DFT results

1. K2TiFeO6 (P4mm), neutral O vacancy (next to 1 Ti), 40-atom cell, from the pure elements: GGA-PBEsol formation energy 1.0 eV
2. NbVI6 (P-31m): r2SCAN0 (remark: doubtful) theoretical widest gap near the Fermi level 2.000 eV, theoretical gap between filled and empty levels 2.000 eV
3. Sc3In2Se6 (C2/m): GGA-PBEsol density of states within about 0.4 eV of the Fermi level 0.251 states/eV per atom, shear modulus (Hill average) 28.33 GPa, Young's modulus (Hill average) 69.84 GPa, Poisson's ratio (Hill average) 0.233, longitudinal speed of sound in a polycrystal 3.985 km/s, transverse speed of sound in a polycrystal 2.352 km/s
4. Sc7NiCl12 (R-3): HSE (remark: doubtful) theoretical widest gap near the Fermi level 1.095 eV
5. HfZrIrW3 (R3m): GGA-PBEsol formation energy -0.3 eV per atom
6. wolframite-type FeVO4, (001) surface, slab thickness = 4.8 Å: TASK (remark: not the ground state) largest spin moment on one atom 4.101 μB
7. Sc4Zn3Al (R-3m), neutral scandium-on-zinc antisite defect (ScZn) (site 1 of 2), supercell size: 32 atoms, reference: pure elements: HSE (remark: doubtful: it includes the strain energy of another functional's geometry) formation energy 2.0 eV
8. SnTeS4 (Pmn21), gallium-on-tellurium substitution (GaTe), site fraction 1/4: r2SCAN+D3(BJ)-ATM substitution energy -1.5 eV
9. Ta2Nb3VC3 (P3m1), titanium-on-vanadium substitution (Ti_{V}), site fraction 1/4: r²SCAN lattice constant a 3.097 Å, lattice constant c 14.72 Å, mean distance from the doped site to its 3 nearest neighbours 2.146 Å, change in volume per atom 0.638 %
10. WFePt2 (P4/mmm), (110) surface, slab thickness = 7.7 Å: r²SCAN work function 4.9 eV
11. BaSr2O3 (Immm), (100) surface, slab thickness = 7.4 Å: GGA-PBEsol electron affinity 1.1 eV
12. Rb2TeCl4Br2 (I4/mmm): PET-MAD-S 1.6 (machine-learned potential) volume 32 Å³ per atom
13. Ba3Sc2WO9 (P-3m1), neutral barium-site vacancy (VBa) (site 1 of 2), supercell size: 30 atoms, reference: pure elements: r²SCAN formation energy 9.5 eV
14. W5Ag2 (C2/m), (110) surface, slab thickness = 4.4 Å: HSE theoretical band gap 0.0 eV
15. Tl2PdHgCl6 (C2/m), (010) surface, slab thickness = 10.2 Å: LDA electron affinity 5.0 eV
16. YScIn2N4 (P4mm): MS0 electron effective mass 0.34 electron masses
17. VW2Cr3 (P4/mmm): GGA-PBEsol (remark: without LO-TO splitting) highest zone-center phonon 349 cm⁻¹
18. Y6Co2Zn (Immm): r2SCAN+rVV10 density of states within about 0.4 eV of the Fermi level 0.975 states/eV per atom
19. ZnAl5S8 (F-43m), selenium-on-sulfur substitution (SeS) (next to 3 Al and 1 Zn), site fraction 1/32: GGA-PBEsol (remark: doubtful) density of states within about 0.4 eV of the Fermi level 0.160 states/eV per atom
20. Ti4Fe2As3, (010) film, ~11 Å slab cut parallel to {10-10} of the hexagonal parent structure, with Zr occupying the outermost Ti sites: r²SCAN density of states within about 0.2 eV of the Fermi level 0.577 states/eV per atom, spin polarisation near the Fermi level -35.03 %, largest spin moment on one atom 2.700 μB
21. Ag4Al3 (Immm), (100) surface, slab thickness = 6.1 Å: MACE-MPA-0 (machine-learned potential) surface energy 0.9 J/m²
22. BaMgAu2Al2 (P-3m1), (11-20) surface, slab thickness = 6.7 Å: mBEEF work function 3.8 eV
23. Al4NP3 (R3m): GGA-PBEsol hole mass (harmonic mean over directions) 0.352 m_e, shear modulus (Hill average) 44.14 GPa, Young's modulus (Hill average) 115.1 GPa, elastic constant C11 152.5 GPa, elastic constant C12 69.25 GPa
24. Fe3AlGe (R-3m): GGA-PBEsol (remark: without LO-TO splitting) highest zone-center phonon 389 cm⁻¹